Calculated properties

- molybdenum monophosphide (P-6m2), Au solute, chemical potentials bounded by the elemental phases or spontaneous vacancy formation, competing compounds not considered: PBEsol on r²SCAN geometries (remark: the same calculation in r2SCAN missed its lab check) Mo-rich equilibrium activation enthalpy of diffusion via V_P, with its most stable site as the zero of energy 3.37 eV, equilibrium activation energy for diffusion by the P vacancy mechanism, relative to its most stable site (P-rich limit) 6.40 eV